DFT results

[HSE] K3OBr [P4/mbm], (100) surface, 10.9 Å film: E_vac − E_CBM = 0.74 eV
[r²SCAN] (100)-oriented Na2CdGeO4 surface [I-4], 5.1 Å thick layer: E_vac − E_CBM = 2.79 eV
[BLYP] (11-20)-oriented CdCo2F6 surface [P-31m], 10.3 Å thick layer: E_vac − E_CBM = 5.14 eV
[HSE] CsLiPbSe2, (001)-cut slab, ca. 10 Å thick, in the ordered crystal's own setting, outermost Cs sites occupied by Rb: E_vac − E_CBM = 2.19 eV
[DFT-LDA] (001)-oriented SiSn surface [I2_13], H-terminated 7.1 Å slab: E_vac − E_CBM = 4.03 eV
[HSE06+D3(BJ)] Hf2ZrSnS8 [C2/m], nanosheet, 2-layer stack: E_vac − E_CBM = 5.41 eV
[r²SCAN+rVV10] Lu2PbCl2 [R-3m], nanosheet, 1L nanosheet: E_vac − E_CBM = 3.30 eV
[r²SCAN] (010)-oriented AuAlS2 surface [P2/c], 7.1 Å thick layer: E_vac − E_CBM = 3.59 eV
[LAK] (010)-oriented GaAlTe3 surface [Cc], 18.9 Å thick layer: E_vac − E_CBM = 4.06 eV
[HSE12s] (11-20)-oriented NaBeP surface [P-6m2], 3.7 Å thick layer: E_vac − E_CBM = 1.92 eV
[HSE] Sn2NiF6, Ga on the Ni site in a sheet, 1-in-4 replacement: E_vac − E_CBM = 4.15 eV
[HSE] (11-20)-oriented BeZn4S5 surface [R3m], 3.7 Å thick layer: E_vac − E_CBM = 2.74 eV
[DFT-LDA] (11-20)-oriented MgCd3STe3 surface [P3m1], 11.1 Å thick layer: E_vac − E_CBM = 4.12 eV
[r²SCAN+D3(BJ)] MgBeZnTe3 [P3m1], (11-20) surface, 10.6 Å film: E_vac − E_CBM = 3.24 eV
[GGA-PBEsol] CsBr [P63/mmc], (11-20) surface, 12.4 Å film: E_vac − E_CBM = 1.37 eV
[GGA-PBEsol] CaInClBr2 [Cmcm], (100) surface, 8.5 Å film: E_vac − E_CBM = 2.90 eV
[DFT-LDA] (100)-oriented BaSr2O3 surface [Immm], 9.2 Å thick layer: E_vac − E_CBM = 1.67 eV
[r²SCAN] (100)-oriented tetragonal double perovskite Ba2YTaO6 surface, 8.9 Å thick layer: E_vac − E_CBM = 1.84 eV
[HSE] (010)-oriented SrZrPdTe3 surface [P2_1/m], 4.1 Å thick layer: E_vac − E_CBM = 3.76 eV
[r²SCAN+rVV10] BaScIrO6 [P312], (11-20) surface, 10.6 Å film: E_vac − E_CBM = 4.96 eV
[MS1] Bi2In2Sb2Te9 [Cm], sheet, 2 layers (remark: doubtful): E_vac − E_CBM = 4.85 eV
[rMS-RPBEl] NaAuSe2 [P21/c], (010) surface, 12.5 Å film: E_vac − E_CBM = 4.52 eV
[GGA-PBEsol] Hg2Zn3Se3Te2 [R3m], (11-20) surface, 4.2 Å film: E_vac − E_CBM = 3.70 eV
[GGA-PBEsol] (010)-oriented Rb2CdO2 surface [Pbcn], 9.5 Å thick layer: E_vac − E_CBM = 2.07 eV
[HISS] (010)-oriented Cs2LiSb surface [Cmcm], 8.7 Å thick layer: E_vac − E_CBM = 0.94 eV
[r²SCAN+SOC] (11-20)-oriented CaZnGe surface [P6_3/mmc], 8.5 Å thick layer: E_vac − E_CBM = 3.31 eV
[GGA-PBEsol] Ba2HfS2Se2 [I4/mmm], (100) surface, 9.8 Å film: E_vac − E_CBM = 3.39 eV
[GGA-PBEsol] (100)-oriented Cd2Zn3Se5 surface [I-4m2], 6.1 Å thick layer: E_vac − E_CBM = 3.98 eV
[GGA-PBEsol] LiCaBi [Pnma], (100) surface, 15.4 Å film: E_vac − E_CBM = 2.96 eV
[HSE] (110)-oriented Al2CS surface [I-42d], 5.3 Å thick layer: E_vac − E_CBM = 3.88 eV
[rev-vdW-DF2] TeSe2 [R-3m], nanosheet, 3-layer stack: E_vac − E_CBM = 5.42 eV
[HSE] (11-20)-oriented SrIn2SnO6 surface [R-3], 8.3 Å thick layer: E_vac − E_CBM = 4.04 eV